DFT results

Compound, Symmetry, Case, Method, Remark, Result
cubic Sc₃GaC, Pm-3m, DFT-r2SCAN optimised crystal structure, LAK, "its Fermi surface is small, so slight doping could change this greatly", mean Fermi velocity 2.78 ×10⁵ m/s
cyclo[CCCCHCHCH]* on Ru(10-15), -, -, rev-vdW-DF2, this method missed its lab check, formation energy (against CH4(g) and H2(g)) 5.90 eV
gas-phase reaction SiF3(OtBu) → SiF2(OtBu) + F, -, -, a collision-limit estimate on ωB97M(2)//PBE0-D3(BJ), not checked against measurements, log10 of an upper bound on the high-pressure rate constant in s⁻¹ (200 °C) -57.3; log10 of an upper bound on the high-pressure rate constant in s⁻¹ (300 °C) -44.2; log10 of an upper bound on the high-pressure rate constant in s⁻¹ (400 °C) -35.0
"Si nitride Si-N bond cleavage by OH⁻ (Si(NH₂)₂(OH)-NHSiH₃ cluster, aqueous phase)", -, "associative attack at 1 molar etchant, with 3 more water molecules included explicitly", LC-ωPBE-D3(BJ)/SMD//B3LYP-D4, this method missed its lab check, "Gibbs energy of the reactant complex relative to the separated reactants (25 °C) -1.0 kJ/mol; Gibbs energy of the first transition state relative to the separated reactants (Si-O forms, 25 °C) 59.1 kJ/mol; Gibbs energy of the first intermediate relative to the separated reactants (adduct, 25 °C) 25.4 kJ/mol; Gibbs energy of the second transition state relative to the separated reactants (H transfer, 25 °C) 57.8 kJ/mol; Gibbs energy of the second intermediate relative to the separated reactants (adduct, 25 °C) 57.9 kJ/mol; Gibbs energy of the product complex relative to the separated reactants (25 °C) -16.3 kJ/mol"
non-crystalline SiBCN with 8 atom % H (represented by Si₂₈B₂₄N₅₄C₈H₁₀), -, "reaction Si-C + NH3 → Si-NH2 + H-C of one molecule with one Si-C bond, after reaction at one Si–C bond (1.93 Å) chosen for its low-lying transition state, where the attacked Si had 3 N and 1 C neighbors and the leaving C had 2 B and 2 Si, at 95°, 112° and 129° to the bond", r2SCAN+rVV10, the glass is a bond-switching model, Bader charge of the attacked Si 3.06 e; Bader charge of the leaving C -1.96 e; Bader charge of the molecule's N -1.63 e; Bader charge of the transferred H -0.01 e
gaseous Hf(SiH3)Cl3, -, -, PBE0-D3(BJ), -, Hf-Si distance (centre to ligand) 2.707 Å; Hf-Cl distance (centre to ligand) 2.300 Å; intrinsic atomic orbital charge on the central Hf 1.15 e; Bader charge on the central Hf 2.19 e
solid In₂O₃, Ia-3, etch reaction 1/2 In2O3(s) + 3 HCl(g) + TMEDA(g) → InCl3(TMEDA)(g) + 1.5 H2O(g) (TMEDA = tetramethylethylenediamine), RPBE//r2SCAN+rVV10, only r2SCAN+rVV10 has a lab check's verdict; the last uptake includes an O atom's return to its site, overall reaction energy per atom removed -2.17 eV
(0001) surface of β-Si₃N₄ bearing 6.0 NH₂ and 6.0 NH per square nanometer, -, "band of the N-H stretch of hydrogen-bonded NH bonded to two Si (mixed with the N-H stretch of weakly hydrogen-bonded NH bonded to two Si; one mode per cell) at the reacting site after the step Mo(CO)6 → Mo(CO)5* + CO, cell covering 1.5 square nanometres", DFT (PBEsol), the product may have lower forms, mean length of the stretching bonds 1.033 Å
reaction Mo(CH2CHCH2)Cp(CO)2* → Mo(CH2CHCH2)(CO)2* + (Cp)* on Mo(110) precovered with 1.7 CH2CHCH2 per nm², -, 1.75 nm² of surface per periodic cell, harmonic transition-state theory on r2SCAN+rVV10//rev-vdW-DF2, "the same calculation in rev-vdW-DF2 missed its lab check on clean surfaces' barriers; a lower path may have been missed; only an estimate, as no saddle converged; may be too fast, as any rise to the separated fragments isn't counted; DFT didn't follow the whole path", "log10 of the reaction probability per collision from the gas (300 °C, if the layer doesn't block it) 0.0"
methyl-functionalized amorphous SiO₂ (model of SiOCH) with 2.8 Si-CH₃/nm² and 1.4 OH/nm², -, "reaction Ru(tmm)(CO)3 → Ru(tmm)(CO)2* + CO (Ru(tmm)(CO)3 = tricarbonyl(trimethylenemethane)ruthenium) at a full inhibitor layer of octylphosphonic acid (bound by OctPO3H2 + OH* → PC8H18O3* + H2O; 0.7 per nm²), cell footprint 1.45 nm²", optB88-vdW//r2SCAN+rVV10, not checked against measurements; one patch of a glass that a learned potential made; the slab may have a lower form, reaction energy (from the separated reactants to the separated products) 1.01 eV
reaction Al(EtCp)(CH3)2* → Al(CH3)2* + (EtCp)* on Al/Co-terminated CoAl(110), -, -, RPBE//rev-vdW-DF2, this method puts whole depositions too far uphill, reaction energy (each species adsorbed separately) -0.51 eV
cubic NiSi₂, Fm-3m, "freestanding [100]-oriented nanowire, 0.43 nm in diameter,, Ni₂Si₄ per period, 6 atoms in total", DFT (r2SCAN), partly reconstructed from the ideal cut, "density of states at the Fermi level (broadened, with the Fermi level inside its gap) 0.0529 states/(eV atom)"